DFT results

rigid-ion Morse (force field) predicts that Mg3Zn2O5 (space group C2/m) (+0.75% biaxial strain in the (010) plane) has an atomic volume of 9.4 Å³ per atom.
DFT-PBEsol predicts that HgHfF6 (space group #148) has a bulk modulus of 5 GPa.
DFT-r2SCAN predicts that ZrZnCu4 (space group #216) has a lowest q = 0 optical phonon frequency ν_opt (minus sign if imaginary) of 103.7 cm^-1.
PET-OMat-S (machine-learned potential) gives AgIn5S4Se4 (space group #111) a lowest q = 0 optical phonon frequency ν_opt (minus sign if imaginary) of 32.37 cm^-1, an average κL at room temperature of 1.660 W/mK, an in-plane (⊥ c) lattice thermal conductivity at room temperature of 2.004 W/mK, a lattice contribution to the c-axis thermal conductivity at room temperature of 0.970 W/mK and a direction-averaged lattice contribution to the thermal conductivity at room temperature with every element isotopically pure of 1.668 W/mK.